When monoclinic Ga2Mg4AsPN8 (#6) is calculated with DFT-HSE06 (remark: doubtful: it includes the strain energy of another functional's geometry), the enthalpy of mixing ΔH_mix from the Pmn21 end members Mg2GaPN4 and Mg2GaAsN4 is 5.183 meV per atom.